We ran r²SCAN-L on CrNi (space group Pm-3m) and found that its volume is 12.2 Å³/atom.
We ran DFT (r2SCAN) on Li3POSe3 (space group Cm) and found that its density is 3.263 g/cm³, its mean distance to the nearest neighbour is 1.968 Å, its lattice constant a is 8.222 Å, its lattice constant b is 8.208 Å, its lattice constant c is 6.066 Å and its β of the conventional cell is 130.8 °.
We ran evGW0@r²SCAN on rhombohedral Al3GaBP5 (space group R3m) (biaxial ε∥ = -1%, (10-10) plane) and found that its calculated band gap is 2.01 eV.
We ran MN12-L on orthorhombic Br (space group Cmce) and found that its calculated band gap is 1.85 eV.